Computed values

Task: estimate the PBEsol ΔSCF on r2SCAN+rVV10 geometries result for a surface Pt atom (bonded to 9 Pt, and to O of the adsorbate; level with the adsorbate-free surface's top heavy atom; one of 3 alike) beside intact adsorbed O2 on bare Pt(111) (coverage 0.94 per nm²).
Answer: binding energy of the Pt 4f7/2 photoemission line (zero at the Fermi level, calibrated using one measured line) 71.12 eV and Pt 4f7/2 CLS relative to the substrate component 0.06 eV